Calculated properties

When one impact of a neutral 25 eV Ne atom on fluorinated m-HfO2(-111) (18.3 F/nm²) (incident along the normal, aimed at a point 0.1 Å from the highest Hf atom, on a line that passes 0.54 Å from F 1.8 Å above the top and 0.10 Å from Hf at the top, slab at 0 K, depths below the host's highest atom, negative above it) is calculated with r2SCAN molecular dynamics (remark: one trajectory, not a mean), the potential energy change at 0.8 fs is 0.01 eV, the potential energy change at 5 fs is 0.23 eV, the potential energy change at 9.3 fs is 3.57 eV, the potential energy change at 13.5 fs is 10.62 eV, the potential energy change at 16 fs is 6.73 eV and the potential energy change at 24.8 fs is 5.26 eV. We ran r2SCAN on a Zn atom (bonded to 4 O at 1.92 to 2.08 Å) (the higher in coupling of 2 such) in amorphous Ga-Zn-O with Ga:Zn = 1:5 (defect-free, quenched sample 4) (remark: such values missed their lab check; a learned potential made the glass) and found that its C_Q (e²qQ/h) of ⁶⁷Zn is 25.5 MHz and its EFG asymmetry parameter η is 0.56. When the W interstitial (W_i) in α-aluminum oxide (space group R-3c) (net spin 0 μB at charge +6 and 1 μB at charge +5, in a metastable form at charge +5) is calculated with DD-r2SCAN (remark: the same atoms are lower as another defect; one charge is never the lowest (negative U); an unsure charge correction; such barriers missed their lab check, and real ones can be far lower), the classical hole capture barrier at charge +5 from the configuration coordinate diagram is 0.01 eV and the Marcus barrier for hole capture in charge state +5 is 0.01 eV. We ran rev-vdW-DF2 on r2SCAN+rVV10 geometries on the reaction Se-Se + H2S → Se-SH + H-Se of one molecule with one Se-Se bond in amorphous GeSe2 (at one 2.36 Å bond picked as typical, with the attacked Se bonded to 1 Se and 1 Ge, and the leaving Se to 1 Ge and 1 Se at an angle of 98° to the bond) (remark: the same calculation in r2SCAN+rVV10 missed its lab check on reaction energies; a learned potential made the glass) and found that its reaction energy ΔE referenced to the isolated molecule and the bare glass, negative if favorable is 0.33 eV. When the Sn interstitial (Sn_i) in α-quartz germania (space group P3121) (in the lowest form on its migration path) is calculated with HSE06 (remark: depends on the cell's size; a rival form or path lies close; not checked against measurements), the relaxation volume of the defect with charge +4, electron chemical potential at the VBM is -32.0 Å³ and the charge-state +4 relaxation volume, Fermi level pinned to the conduction band edge is 3.9 Å³. When the reaction O-GaMe2* + Me2NNH2 → O-GaMe(NHNMe2)* + CH4 (co-reactant's ligand exchange; following O-H* + GaMe3 → O-GaMe2* + CH4; the grafted Ga is bonded to one O and one OH of the surface) on OH-terminated α-cristobalite SiO2(101) with 4.9 OH nm⁻² as single silanols (1.63 nm² cell) is calculated with r2SCAN+rVV10, the saddle-point distance R(Ga···N) of the bond formed in the reaction is 2.02 Å, the saddle-point distance R(H···O) of the bond formed in the reaction is 1.52 Å, the saddle-point distance R(H···C) of the bond formed in the reaction is 1.29 Å, the saddle-point distance R(N···H) of the bond broken in the reaction is 1.08 Å, the saddle-point distance R(O···H) of the bond broken in the reaction is 1.38 Å and the saddle-point distance R(Ga···C) of the bond broken in the reaction is 2.16 Å. When one vanadium atom on an unsupported 1T-TiS2 monolayer with two sulfur vacancies, one on each side, at the closest possible distance is calculated with RPBE on r2SCAN+rVV10 geometries (remark: not checked against measurements; the empty opening is metastable; assumes that the spin changes freely; a lower state that displaces an atom of the sheet isn't counted), the through-sheet diffusion barrier from the deepest site is 1.31 eV. We ran PBEsol on Ta/Re(0001) (single adatom) (remark: the same calculation in r2SCAN+rVV10 missed its lab check on barriers) and found that its adatom migration barrier for hopping in the most favourable direction is 0.240 eV. We ran r2SCAN on the Na interstitial (Na_i) in tetragonal Ta4N3 (space group I4/mmm) (vacancy-ordered rock-salt structure) and found that its Bader charge on Na is 0.66 e, its local magnetic moment on Na is 0 μB, its defect relaxation volume is 14.0 Å³, its shortest Na-Ta interatomic distance is 2.25 Å and its shortest Na-N interatomic distance is 2.27 Å. When the reaction Hf(CH3O)* → Hf* + CH3O* on Hf/N-terminated HfN(100) is calculated with rev-vdW-DF2 (remark: this method missed its lab check), the ETS − EIS, with the adsorbed reactant as initial state is 1.35 eV. We ran r2SCAN on Si hopping along the Cu/TiN coincidence interface (Cu(111) ∥ TiN(111), N-terminated) (matched at 4:3 surface cells, rotated by 30°, TiN strained by -2.4% and -2.4%) (remark: this method missed its lab check; an idealized interface) and found that its E_segr vs the solute in its ground-state site in bulk Cu (<0 = bound) is -0.25 eV. We ran HSE06 on an Ag–In defect pair (Ag_Zn–In_Zn) in wurtzite zinc oxide (space group P63mc) (charge +1, spin 1/2, about C1 symmetry, nucleus: Zn with 4 O at 1.96 to 1.99 Å, 3.06 Å from the atom with the most spin) (remark: the isotropic part lacks core polarization) and found that its ⁶⁷Zn Fermi contact parameter a is -5.82 MHz and its ⁶⁷Zn dipolar hyperfine coupling T (A∥ = a_iso + 2T) is 0.75 MHz. We ran DD-PBE0 on HSE06 geometries on a Fe–Li defect pair (Fe_Ga–Li_i) in wurtzite gallium nitride (space group P63mc) (charge 0, spin 2, about Cs symmetry, nucleus: Ga with 4 N at 1.91 to 1.96 Å, 3.06 Å from the atom with the most spin, mean of 2 alike) and found that its ⁶⁹Ga quadrupole coupling constant is -7.78 MHz and its net spin within the atom's Voronoi cell is 0.010 electrons. We ran r2SCAN+rVV10 on Ruddlesden-Popper Sr4Ti3O10 with 2 Zr for Ti in 2 formula units (lowest arrangement found, stress-free, space group P21/c) (remark: not checked against measurements; the Ruddlesden-Popper cell can't hold tilts that may lower it) and found that its greatest distance of any O atom from its ideal site is 0.56 Å. When RP-phase Sr5Ti4O13 with 1 Hf_Ti per 2 f.u. (stress-free, space group C2, the ideal Ruddlesden-Popper cell's axes a ≤ b, single domain at 0 K and fixed strain) is calculated with LDA (remark: the same calculation in r2SCAN+rVV10 missed its lab check; functionals disagree on whether it's polar), the b-axis large-signal dielectric constant κ for a ±1 MV/cm field swing is 126, the ΔPb from 0 to 1 MV/cm (E ∥ b) is 11.08 μC/cm² and the charged energy density for a b-axis field of 1 MV/cm is 4.57 J/cm³. When a C atom (in C9H21O3Ti; bonded to 3 H and C; one of 6 alike) of the adsorbed product of the step Ti(OiPr)4 → Ti(OiPr)3* + OiPr* on bare TiN(100) surface (coverage 0.86 per nm²) is calculated with r2SCAN ΔSCF on r2SCAN+rVV10 geometries (remark: its lab check passed, but had no case like this; not fully relaxed in its magnetic state; the product may have lower forms; the hole is probably overscreened in this small cell), the C 1s core-level binding energy relative to EF (calibrated against one experimental peak) is 286.22 eV.